At the HSE06 hybrid DFT level, monoclinic Au6Zn2Ge (C2/m) shows a calculated Eg of 0.00 eV.
According to HSE06 hybrid DFT, rhombohedral Cr4SbSe8 (R-3m) has a calculated Eg of 0.00 eV.